Simulation summary

Calculations on ordered Sn0.25Si0.75O2 (C2, No. 5) with PBE yield a formation energy of -2.22 eV per atom.